formula, symmetry, case, theory, remark, result
niobium monoxide (NbO), "Pm-3m, cubic", "point defect Gd(Nb), on 1 of 12 sublattice sites", PBEsol, -, average DOS within approximately ±0.4 eV of the Fermi level 0.354 states/eV per atom; spin polarization ratio near the Fermi energy -2.90 %; total spin moment m_s of the cell 6.895 μ_B; largest atomic spin magnetic moment 6.715 μ_B
CsSnTe2S, "P-1, triclinic", "point defect Cl(S), on 1 of 6 sublattice sites", PBEsol, -, average of the 2 shortest interatomic distances from the doping site 2.904 Å; atomic volume change ΔΩ/Ω_0 -0.491 %
Hg5SeTe4, "Cm, monoclinic", -, SevenNet-0+D3(BJ) (machine-learned potential), -, lowest zone-centre optic mode frequency (negative when imaginary) 10.08 cm^-1
VFe4Al3, "P4/mmm, tetragonal", "neutral point defect v(V), relative to the pure elements, supercell of 32 atoms", PET-OMat-S (machine-learned potential), -, formation enthalpy 3.7 eV
MnNb2S6, "C2/m, monoclinic", "2D sheet, 2 layers thick", HSE06, not the ground state, calculated electronic band gap 0.0 eV
cobalt diselenide (CoSe2), -, "(100)-oriented slab, thickness ≈ 9 Å, S substituted for the outermost Se", PBEsol+DMFT, -, maximum long-time d-shell magnetic moment in the paramagnetic phase 0.400 μ_B; maximum equal-time d-shell moment 1.447 μ_B; ratio of the quasiparticle effective mass to the band mass 1.523
Zr4AsSe5, "C2/m, monoclinic", -, HSE12s, -, average DOS within approximately ±0.4 eV of the Fermi level 0.320 states/eV per atom
Nb2SC MAX phase (11-20) surface, "P63/mmc, hexagonal", slab thickness = 8.2 Å, r2SCAN, -, work function Φ 4.0 eV
Ni3Cu2Ga (100) surface, "Cmmm, orthorhombic", slab thickness = 7.3 Å, HSEsol+SOC, -, calculated electronic band gap 0.0 eV
Sc4As2PS, Imma, -, PET-OMAD-S (machine-learned potential), -, Hill-averaged shear modulus G_H 57.93 GPa; Hill Young's modulus E_H 142.9 GPa; ω_max(Γ) of the simulation cell 304.6 cm^-1; Sc4As3S–Sc4P3S mixing energy (Cmmm endmembers as reference) 5.436 meV/atom; Poisson's ratio from the Hill-averaged bulk and shear moduli 0.234; polycrystalline longitudinal sound velocity 6.189 km/s
Sc2Pt4AlSi3, "P-4m2, tetragonal", "point defect Ge(Si) (8-fold site), on 1 of 12 sublattice sites", r2SCAN, -, unit cell dimension a 3.938 Å; c-axis length 10.60 Å; average of the 8 shortest interatomic distances from the doping site 2.665 Å; atomic volume change ΔΩ/Ω_0 0.385 %
Pt5Cu (110) surface, "P4/mmm, tetragonal", slab thickness = 3.9 Å, HSE06, doubtful: it includes the strain energy of another functional's geometry, γ_surf 2.0 J m-2
Zr5CoPb3, "P63/mcm, hexagonal", "point defect Pt(Co), on 1 of 4 sublattice sites", r2SCAN, "doubtful: a missing or small moment may come from starting with too little spin, or none", substitution energy -1.5 eV
Nb6VPt, "I4/mmm, tetragonal", -, r2SCAN+SOC, -, average DOS within approximately ±0.4 eV of the Fermi level 0.885 states/eV per atom
TaPt2Se3Te3, "Cm, monoclinic", -, PBEsol, -, average DOS within approximately ±0.2 eV of the Fermi level 0.511 states/eV per atom; Hill-averaged shear modulus G_H 19.06 GPa; Hill Young's modulus E_H 47.85 GPa; Poisson's ratio from the Hill-averaged bulk and shear moduli 0.255; polycrystalline longitudinal sound velocity 2.535 km/s; polycrystalline transverse sound velocity 1.454 km/s
Mn4Ir3PtSn4, "P-43m, cubic", -, PBEsol, not the ground state, MnPtSn–MnIrSn mixing energy (F-43m endmembers as reference) 0.740 meV/atom; Poisson's ratio from the Hill-averaged bulk and shear moduli 0.389; polycrystalline longitudinal sound velocity 3.976 km/s; polycrystalline transverse sound velocity 1.694 km/s; θ_D^el 214.8 K
HfZr3NbN5, "I4mm, tetragonal", "point defect F(N) (next to 4 Hf, 1 Nb and 1 Zr), on 1 of 25 sublattice sites", r2SCAN+D3(BJ)+SOC, doubtful: it includes the strain energy of another functional's geometry, substitution energy 0.2 eV
Mo6Ag (010) surface, "Fmmm, orthorhombic", slab thickness = 10.9 Å, r2SCAN, -, average DOS within approximately ±0.2 eV of the Fermi level 0.689 states/eV per atom
Ga4AlSb5, "F222, orthorhombic", "point defect Ge(Sb) (site 3 of 3), on 1 of 15 sublattice sites", r2SCAN, -, unit cell dimension a 3.150 Å; cell length b 7.653 Å; c-axis length 38.39 Å; average of the 6 shortest interatomic distances from the doping site 2.780 Å; atomic volume change ΔΩ/Ω_0 -1.407 %
Sc5CuSe6S2, "R3m, rhombohedral", -, PET-MAD-S 1.6 (machine-learned potential), -, ΔH_f -1.8 eV per atom
Nb4MoCN4, P3m1, "neutral Mo vacancy, 40-atom cell, from the pure elements", rev-vdW-DF2, doubtful: it includes the strain energy of another functional's geometry, formation enthalpy 5.0 eV
Sr3Ca4 (001) surface, "I4/mmm, tetragonal", slab thickness = 15.1 Å, HSE06, -, calculated electronic band gap 0.0 eV
moncheite (platinum ditelluride), -, "point defect Zr(Pt), on 1 of 9 sublattice sites", TASK, -, average DOS within approximately ±0.4 eV of the Fermi level 0.321 states/eV per atom
Cs3RbSr4Sb4, I4mm, -, r2SCAN, -, calculated electronic band gap 1.7 eV
Sr2Ti2As2OF2, "I4/mmm, tetragonal", "point defect Mn(Ti), x_Mn = 12.5%", HSE06, -, total spin moment m_s of the cell 2.614 μ_B; largest atomic spin magnetic moment 4.179 μ_B
V7CrC4O4, "Cm, monoclinic", -, PBEsol, -, ΔH_f -1.2 eV per atom
YNiCuZn (11-20) surface, "R3m, rhombohedral", slab thickness = 4.1 Å, PET-OMat-S (machine-learned potential), -, γ_surf 1.3 J m-2
Ti4CoSn, P4/mcc, -, r2SCAN, -, unit cell dimension a 6.211 Å; c-axis length 5.308 Å; volumetric mass density 5.986 g/cm³; average nearest-neighbor distance ⟨d_NN⟩ 2.533 Å; shortest interatomic distance 2.509 Å
K2AlGaSe4, "C2, monoclinic", -, PET-OMat-S+D3(BJ) (machine-learned potential), -, Hill-averaged shear modulus G_H 11.09 GPa; Hill Young's modulus E_H 27.83 GPa; ω_max(Γ) of the simulation cell 379.9 cm^-1; KGaSe2–KAlSe2 mixing energy (C2/c endmembers as reference) 1.938 meV/atom; Poisson's ratio from the Hill-averaged bulk and shear moduli 0.255; polycrystalline longitudinal sound velocity 3.082 km/s
LaPtGe2, "P21/m, monoclinic", -, HSE06, -, calculated electronic band gap 0.0 eV
SnGeSSe3, "Cm, monoclinic", "2D sheet, 2 layers thick", PET-MAD-S 1.6+D3(BJ) (machine-learned potential), -, cleaving energy 0.3 J m-2
Ag5Se4, "I4/m, tetragonal", "point defect Au(Ag) (6-fold site), on 1 of 15 sublattice sites", PBEsol, -, unit cell dimension a 10.10 Å; c-axis length 4.248 Å; average of the 6 shortest interatomic distances from the doping site 2.759 Å; atomic volume change ΔΩ/Ω_0 -0.320 %